Computed values

[rVV10] Sc2CrN3 in I4/mmm, tetragonal, on the lattice of Sc2TiN3: net spin moment = 0.47 μB per atom
[PBEsol] NbSi3CGe3 in R3m: formation energy per atom = 0.21 eV atom⁻¹